compound; space group; system; theory; result
ordered In0.8Ga0.2As; Cm, No. 8; neutral indium monovacancy (V_In) (site 1 of 4), simulation box of 30 atoms; r²SCAN; "average displacement of first-nearest-neighbor atoms away from the defect site -0.305 Å; maximum host-atom displacement 0.350 Å"
ordered Ta0.5Nb0.5C; R-3m, No. 166; -; GGA-PBEsol; mean density of states in a window of roughly ±0.4 eV centred on EF 0.345 states/eV per atom
B2 CoAl; Pm-3m; (110) surface, 6.0 Å film; GGA-PBE; electron work function 4.97 eV
AgBiCl2O; Cmcm, No. 63; ultrathin sheet, 1 layer thick; rev-vdW-DF2; me* 0.47 m_0
Hf2LuZr; P-6m2, No. 187; (11-20) face, 9.7 Å thin film; GGA-PBE; electron work function 3.09 eV
ordered Ta0.5Nb0.5Ru3; C2/m, No. 12; -; r²SCAN; mean density of states in a window of roughly ±0.4 eV centred on EF 0.991 states/eV per atom
InGaS2; -; sheet; SevenNet-0 (machine-learned potential); formation energy per atom -0.59 eV atom⁻¹
NaCl-type rubidium bromide; -; (001) face, 10.2 Å thin film; GGA-PBE; E_vac − E_VBM 5.80 eV